PBEsol on r2SCAN geometries gives rhodium interstitial in amorphous Al3O3N (q = -1 e, Fermi level in mid-gap, arithmetic mean over the global-minimum sites of the cells) (remark: not checked against measurements; a learned potential made the glass) a dissolution energy relative to bulk Rh of 3.58 eV and an E_sol (ref. free Rh atom) of -3.09 eV.
r2SCAN meta-GGA predicts that gold interstitial in amorphous La2O3 (q = -1 e, Fermi level in mid-gap, arithmetic mean over the global-minimum sites of the cells) (remark: not checked against measurements; a learned potential made the glass; the glass settled further in some cells) has a dissolution energy relative to bulk Au of 1.19 eV and an E_sol (ref. free Au atom) of -2.24 eV.
r2SCAN meta-GGA gives silver interstitial in amorphous Si2N2O (q = +1 e, Fermi level in mid-gap, arithmetic mean over the global-minimum sites of the cells) (remark: not checked against measurements; a learned potential made the glass; the guest binds to a flaw of the glass in some cells) a dissolution energy relative to bulk Ag of 1.66 eV and an E_sol (ref. free Ag atom) of -1.21 eV.
RPBE on r2SCAN geometries predicts that Ca on Ti's site in Ti2AlC [P63/mmc] (remark: not checked against measurements) has a dissolution energy of Ca with elemental bulk Ca and Ti as reference states of 3.16 eV.
r2SCAN meta-GGA gives In on the Mo site in MoSi2 [#139] (rich limits from the elemental reference phases or the onset of spontaneous vacancy formation, neglecting secondary compound phases) (remark: not checked against measurements; may not be converged with the cell's size) a solution energy of In under Mo-rich conditions, relative to bulk In of 5.64 eV and a solution energy of In under Si-rich conditions, relative to bulk In of 4.23 eV.
r2SCAN+rVV10 on rescaled r2SCAN geometries predicts that an interstitial P atom in Ru2Al3 [#139] (most favorable position, P surrounded by 2 Al and 4 Ru atoms, supplied by PH3 decomposition with H2 evolution) (remark: not checked against measurements) has a dissolution energy neglecting zero-point vibrations of 2.49 eV and a solution energy including r2SCAN zero-point energy of 2.33 eV.
r2SCAN meta-GGA predicts that Ca on the Mo site in Mo2N [#141] (remark: not checked against measurements; the host's order may not be its lowest; the perfect host can distort, which makes this less sure; the ideal crystal is unstable in this method; may not be converged with the cell's size) has a dissolution energy of Ca with elemental bulk Ca and Mo as reference states of -0.52 eV.
r2SCAN+rVV10 on r2SCAN geometries gives an extra W atom in organosilicate glass (SiCOH) with two methyl groups to three Si (charge +1, Fermi level at mid-gap, mean over cells' lowest sites) (remark: not checked against measurements; the glass is a bond-switching model) a dissolution energy relative to bulk W of 5.48 eV and an E_sol (ref. free W atom) of -2.87 eV.
r2SCAN meta-GGA gives Hf on the Nb site in NbB2 [#191] (remark: not checked against measurements; the ideal crystal is unstable in this method) a dissolution energy of Hf with elemental bulk Hf and Nb as reference states of -0.93 eV.
PBEsol on r2SCAN geometries gives K on Ru's site in RuSi [Pm-3m] (rich limits set by the pure elements or spontaneous vacancies, ignoring other compounds) (remark: not checked against measurements; may not be converged with the cell's size) a solution energy of K under Ru-rich conditions, relative to bulk K of 7.02 eV and a solution energy of K under Si-rich conditions, relative to bulk K of 6.10 eV.
PBE0-D3(BJ) on r2SCAN+rVV10 geometries predicts that one H2O molecule in LaAlO3 in non-crystalline form (at the minimum-energy site of one simulation cell, centre 2.27 Å from the closest atom of the guest-free glass, closest contact H···O = 1.53 Å) (remark: not checked against measurements; a learned potential made the glass; for the intact gas, which may also react with the glass) has an insertion energy (from the gas phase, negative when bound) of -1.09 eV.
RPBE on rescaled r2SCAN geometries predicts that H trapped at a vacancy of Ta in TiTaN2 [I41/amd] (H next to 1 N, one Ti atom moved from its own site to a site of Ta, including the vacancy's formation, H taken from H2 gas, removed Ta referred to the pure element) (remark: not checked against measurements; the real crystal is probably full of vacancies, unlike this ideal one) has a dissolution energy neglecting zero-point vibrations of 0.57 eV and a solution energy including r2SCAN zero-point energy of 0.74 eV.
optB86b-vdW on r2SCAN geometries gives Ag at a substitutional site in Au [#225] (remark: not checked against measurements) a dissolution energy of Ag, referenced to bulk Ag of -0.18 eV.
optB86b-vdW on r2SCAN geometries predicts that Sc on the Si site in TiSi2 [#70] (rich limits from the elemental reference phases or the onset of spontaneous vacancy formation, neglecting secondary compound phases) (remark: not checked against measurements) has a solution energy of Sc under Ti-rich conditions, relative to bulk Sc of 0.21 eV and a solution energy of Sc under Si-rich conditions, relative to bulk Sc of 1.03 eV.
optB86b-vdW on r2SCAN geometries predicts that In on the Ta site in Ta2AlC [#194] (remark: not checked against measurements) has a dissolution energy of In with elemental bulk In and Ta as reference states of 3.55 eV.
optB86b-vdW on r2SCAN geometries predicts that an interstitial Mg atom in TaB2 [#191] (remark: not checked against measurements; it pushes an atom of B off its site) has a dissolution energy of Mg, referenced to bulk Mg of 9.46 eV.
PBEsol on r2SCAN geometries gives Pt on Si's site in ZrSi2 [Cmcm] (the lowest of the inequivalent sites) (remark: not checked against measurements) a dissolution energy of Pt with elemental bulk Pt and Si as reference states of -0.82 eV.
RPBE on r2SCAN geometries gives Be on the Ti site in TiN [#225] (rich limits from the elemental reference phases or the onset of spontaneous vacancy formation, neglecting secondary compound phases) (remark: not checked against measurements) a solution energy of Be under Ti-rich conditions, relative to bulk Be of 1.40 eV and a solution energy of Be under N-rich conditions, relative to bulk Be of -0.37 eV.
PBEsol on r2SCAN geometries predicts that Y on Ti's site in TiAl3 [I4/mmm] (remark: not checked against measurements) has a dissolution energy of Y with elemental bulk Y and Ti as reference states of 0.98 eV.
r2SCAN meta-GGA predicts that Pt on the N site in VN [#187] (rich limits from the elemental reference phases or the onset of spontaneous vacancy formation, neglecting secondary compound phases) (remark: not checked against measurements; may not be converged with the cell's size) has a solution energy of Pt under V-rich conditions, relative to bulk Pt of 7.28 eV and a solution energy of Pt under N-rich conditions, relative to bulk Pt of 9.99 eV.
RPBE on r2SCAN geometries predicts that magnesium interstitial in amorphous W39Si23N38 (inserted into the largest voids, then relaxed, average over sites) (remark: not checked against measurements; a learned potential made the glass; the glass settled further at some sites) has a dissolution energy relative to bulk Mg of -0.83 eV.
RPBE on r2SCAN geometries predicts that Au on Al's site in OsAl [Pm-3m] (remark: not checked against measurements) has a dissolution energy of Au with elemental bulk Au and Al as reference states of 2.87 eV.
RPBE on r2SCAN geometries gives Pd on Mo's site in Mo2C [Pbcn] (rich limits set by the pure elements or spontaneous vacancies, ignoring other compounds) (remark: not checked against measurements) a solution energy of Pd under Mo-rich conditions, relative to bulk Pd of 1.51 eV and a solution energy of Pd under C-rich conditions, relative to bulk Pd of 1.24 eV.
PBEsol on r2SCAN geometries gives an extra Co atom in densified amorphous SiO2 (charge -1, Fermi level at mid-gap, mean over cells' lowest sites) (remark: not checked against measurements; the glass is a bond-switching model) a dissolution energy relative to bulk Co of 5.39 eV and an E_sol (ref. free Co atom) of -0.43 eV.
optB86b-vdW on r2SCAN geometries predicts that Rh on the C site in W2C [#162] (most stable of the symmetry-inequivalent sites) (remark: not checked against measurements) has a dissolution energy of Rh with bulk Rh and diamond as reference states of 4.24 eV.
PBE0-D3(BJ) on r2SCAN+rVV10 geometries gives one Kr atom in amorphous Zr2Al2O7 (at one cell's lowest site, centred 2.19 Å from the nearest atom of the undisturbed glass, closest contact Kr to O 2.61 Å) (remark: not checked against measurements; a learned potential made the glass; bonds of the glass change) an insertion energy (from the gas phase, negative when bound) of 1.86 eV.
optB86b-vdW on r2SCAN geometries predicts that Ca on the Si site in NiSi [#62] (rich limits from the elemental reference phases or the onset of spontaneous vacancy formation, neglecting secondary compound phases) (remark: not checked against measurements) has a solution energy of Ca under Ni-rich conditions, relative to bulk Ca of 0.43 eV and a solution energy of Ca under Si-rich conditions, relative to bulk Ca of 1.41 eV.
PBEsol on r2SCAN geometries gives interstitial Sn in MoN [Pnma] (remark: not checked against measurements; the perfect host can distort, which makes this less sure; it pushes an atom of Mo off its site) a dissolution energy of Sn, referenced to bulk Sn of 10.98 eV.
r2SCAN+rVV10 on r2SCAN geometries gives rhodium interstitial in amorphous MgAl2O4 (q = +2 e, Fermi level in mid-gap, arithmetic mean over the global-minimum sites of the cells) (remark: not checked against measurements; a learned potential made the glass) a dissolution energy relative to bulk Rh of 3.55 eV and an E_sol (ref. free Rh atom) of -2.24 eV.
r2SCAN+rVV10 on rescaled r2SCAN geometries predicts that one C atom captured by the Zr monovacancy in ZrB2 [#191] (C-B coordination number 3, off-lattice host B, incl. vacancy formation, μ_C from diamond, μ_Zr from the pure element) (remark: not checked against measurements) has a dissolution energy neglecting zero-point vibrations of 8.74 eV.
HSE06 on r2SCAN geometries gives nickel interstitial in amorphous As2Se3 (q = +2 e, Fermi level in mid-gap, arithmetic mean over the global-minimum sites of the cells) (remark: not checked against measurements; a learned potential made the glass; the guest binds to a flaw of the glass in some cells; this method may prefer other sites) an E_sol (ref. free Ni atom) of -2.91 eV.
PBEsol on rescaled r2SCAN geometries gives an interstitial Br atom in Ti2N [#136] (ground-state site, Br source: HBr, by-product: H2) (remark: not checked against measurements) a dissolution energy neglecting zero-point vibrations of 4.05 eV and a solution energy including r2SCAN zero-point energy of 4.07 eV.